Simulation summary

## CaV3O7 (Pnma, #62)
r2SCAN+U results
shear modulus G: 39 GPa
Young's modulus E: 96 GPa

## Sc6As5Te (C2/m, #12)
r2SCAN meta-GGA results
shear modulus G: 60 GPa
Young's modulus E: 146 GPa

## CuNiAsO4 (P-1, #2)
r2SCAN+U results
shear modulus G: 39 GPa
Young's modulus E: 96 GPa

## pyrite-type SiN2
r2SCAN meta-GGA results
shear modulus G: 369 GPa
Young's modulus E: 820 GPa

## NiPtPb3 (Pnma, #62)
DFT (PBEsol) results
shear modulus G: 27 GPa
Young's modulus E: 73 GPa

## Gd2W4O15 (P2_1/c, #14)
r2SCAN+rVV10 results
shear modulus G: 29 GPa
Young's modulus E: 72 GPa

## Ni3Rh2AgGa4Bi (P4/nmm, #129)
r2SCAN meta-GGA results
shear modulus G: 40 GPa
Young's modulus E: 109 GPa

## K2CuCl3 (Pnma)
r2SCAN+rVV10 results
shear modulus G: 13 GPa
Young's modulus E: 34 GPa

## Li4Ge(C6H4O2N)(C6H4O3N)3·4H2O (P1, #1)
r2SCAN+D4 results
shear modulus G: 8 GPa
Young's modulus E: 22 GPa

## VFe2Co3Pd6 (P4/mmm)
r2SCAN meta-GGA results
shear modulus G: 79 GPa
Young's modulus E: 207 GPa

## Cs2Ca2BiSb (Pmma, #51)
r2SCAN+rVV10 results
shear modulus G: 9 GPa
Young's modulus E: 23 GPa

## Fe2O3 (Pna21)
r2SCAN+U results
shear modulus G: 66 GPa
Young's modulus E: 176 GPa
experiment: Fe2O3 (hematite, R-3c): shear modulus = 91 GPa (298 K, isotropic average), Young's modulus = 275 GPa

## In4TiSe4S4 (R3m, #160)
r2SCAN+rVV10 results
shear modulus G: 25 GPa
Young's modulus E: 66 GPa

## Y7In3N2 (Cmmm, #65)
r2SCAN meta-GGA results
shear modulus G: 52 GPa
Young's modulus E: 128 GPa

## Cs3Rh2Se4 (C2/c, #15)
r2SCAN meta-GGA results
shear modulus G: 8 GPa
Young's modulus E: 20 GPa

## Sn3Ge5S12 (P2_1, #4)
r2SCAN meta-GGA results
shear modulus G: 9 GPa
Young's modulus E: 23 GPa

## Mn7Ni2Ga7 (Pmm2)
r2SCAN meta-GGA results
shear modulus G: 62 GPa
Young's modulus E: 156 GPa

## Ca3La2Co6 (R-3m, #166)
r2SCAN+rVV10 results
shear modulus G: 21 GPa
Young's modulus E: 56 GPa

## BaBeO2 (I-42d)
r2SCAN meta-GGA results
shear modulus G: 38 GPa
Young's modulus E: 104 GPa

## CeYN2 (R-3m, #166)
r2SCAN meta-GGA results
shear modulus G: 99 GPa
Young's modulus E: 242 GPa

## CsK5Mg6F18 (Cmcm, #63)
r2SCAN+rVV10 results
shear modulus G: 44 GPa
Young's modulus E: 109 GPa

## CaPbV2O8 (C2, #5)
r2SCAN meta-GGA results
shear modulus G: 38 GPa
Young's modulus E: 102 GPa

## BaGeN2 (Cmce, #64)
r2SCAN+rVV10 results
shear modulus G: 31 GPa
Young's modulus E: 85 GPa

## LiCuAl2Se4 (P2221)
r2SCAN+rVV10 results
shear modulus G: 25 GPa
Young's modulus E: 66 GPa

## BiHgO2Cl (C2/m)
r2SCAN+D4 results
shear modulus G: 14 GPa
Young's modulus E: 39 GPa

## PdSe (P4_2/m, #84)
r2SCAN meta-GGA results
shear modulus G: 25 GPa
Young's modulus E: 69 GPa

## ScTi3Ni3Pt9 (P4/mmm)
r2SCAN meta-GGA results
shear modulus G: 110 GPa
Young's modulus E: 286 GPa

## KTa(BO3)2 (Pa-3, #205)
r2SCAN meta-GGA results
shear modulus G: 36 GPa
Young's modulus E: 94 GPa

## ZrFe4P2 (P42/mnm)
r2SCAN meta-GGA results
shear modulus G: 49 GPa
Young's modulus E: 134 GPa

## Mg3Pd4Sb (Im-3m)
r2SCAN meta-GGA results
shear modulus G: 34 GPa
Young's modulus E: 94 GPa

## PbMgTeO6 (P-31c, #163)
r2SCAN+rVV10 results
shear modulus G: 61 GPa
Young's modulus E: 157 GPa

## TiNbTc (I4mm, #107)
r2SCAN meta-GGA results
shear modulus G: 88 GPa
Young's modulus E: 228 GPa